First-principles data

r²SCAN+rVV10 run on α-cristobalite SiO2(101) surface with 4.9 single silanol groups per nm², loss peak (mostly the O-H stretch of OH bonded to Sn; the higher in wavenumber of 2 such) in the infrared difference spectrum (after less before, reacting groups only, field normal to the surface, 20 cm-1 line width) of the step Sn-O-H* + HfCl4 → Sn-O-HfCl3* + HCl (earlier: SnCl4 binds at O-H and loses Cl as HCl, then H2O replaces the grafted group's Cl with OH, releasing HCl (three times)), 1.6 nm² cell (remark: such values missed their lab check in r2SCAN+rVV10; the product may have lower forms) finished: harmonic wavenumber = 3801 cm-1